The (100) surface of TmAl2 (Fd-3m) (ending in half a plane of Tm over 2 Al) was studied in r2SCAN, where its tensile surface stress averaged over directions equals 1.1 N/m.
Within r²SCAN+U, the (001) facet of W<sub>2</sub>O<sub>2</sub>(PO<sub>4</sub>)(P<sub>2</sub>O<sub>7</sub>) (P-1) (outermost layer O, subsurface O and WO<sub>2</sub>) is found to have a tensile surface stress averaged over directions of -0.5 N/m.
The (10-11) surface of InGeTe2 (R-3m) (ending in half a plane of Ge over Te) was studied in r²SCAN+rVV10, where its tensile surface stress averaged over directions equals 0.7 N/m.
The (40-1) surface of EuCu2Sn2 (C2/m) (ending in Cu over EuSn2) was studied in r2SCAN, where its tensile surface stress averaged over directions equals 0.6 N/m.
CuTiSn<sub>2</sub>S<sub>5</sub>(010) surface (Cmc2<sub>1</sub>) (outermost layer S, subsurface S and Cu) was studied in r²SCAN+rVV10, where its tensile surface stress averaged over directions equals -0.8 N/m.
C<sub>11</sub>H<sub>16</sub>NO<sub>5</sub>P(001) surface (P2<sub>1</sub>) (outermost layer H, subsurface H and 2 C) was studied in r²SCAN+rVV10, where its tensile surface stress averaged over directions equals 0.0 N/m.
Within r2SCAN, A15 V<sub>3</sub>As(100) surface (Pm-3n) (outermost layer a half-occupied layer of V, subsurface V<sub>2</sub>As) is found to have a tensile surface stress averaged over directions of 2.7 N/m.
Within r²SCAN+U+rVV10, the (001) surface of Ni(N2H5)2(SO4)2 (P-1) (ending in H over H and 2 O) is found to have a tensile surface stress averaged over directions of 0.5 N/m.